Fe$_{2}$Co$_{2}$NiAl$_{5}$ (space group P4/mmm, tetragonal) / r2SCAN / energy of formation -0.43 eV/atom